First-principles data

Formula  System  Method  Remark  Result
Ga replacing Si near the interface of Si3N4 on the polar Al0.25Ga0.75N surfaces  0.8 Å into the amorphous Si3N4 from interface 2, the N face, (000-1), of Al0.25Ga0.75N against Si3N4, at a site bonded to 4 N  hybrid DFT (HSE06)  one site in one model; this method missed its lab check  Fermi level position above the Al0.25Ga0.75N VBM where the stable charge state changes between 0 and -1 1.03 eV; CTL (0/-1) depth below the Al0.25Ga0.75N CBM 2.69 eV; 0/-1 trap level above the valence band edge of amorphous Si3N4 0.50 eV; trap level (0/-1) below EC of a-Si3N4 3.94 eV
N vacancy near the interface of SiO2 on the polar faces of Al0.25Ga0.75N  3.9 Å into the Al0.25Ga0.75N from interface 1, the metal face, (0001), of Al0.25Ga0.75N against SiO2, at a site bonded to 2 Al + 2 Ga  hybrid DFT (HSE06)  one site in one model; includes a wider rearrangement of the stack; not converged with the cell's size; an unsure charge correction; this method missed its lab check  Fermi level position above the Al0.25Ga0.75N VBM where the stable charge state changes between +3 and +1 0.62 eV; CTL (+3/+1) depth below the Al0.25Ga0.75N CBM 3.10 eV; +3/+1 trap level above the valence band edge of amorphous SiO2 1.54 eV; trap level (+3/+1) below EC of a-SiO2 5.93 eV
O on N's site with added H near the interface of Al2O3 on Al0.25Ga0.75N(0001)  3.6 Å into the Al0.25Ga0.75N from interface 1, the Ga face, (0001), of Al0.25Ga0.75N against Al2O3  hybrid DFT (HSE06)  one site in one model; a metastable level; the passivant doesn't stay bonded at the defect; this method missed its lab check  Fermi level position above the Al0.25Ga0.75N VBM where the stable charge state changes between +2 and +1 3.42 eV; Fermi level position above the Al0.25Ga0.75N VBM where the stable charge state changes between +1 and 0 1.12 eV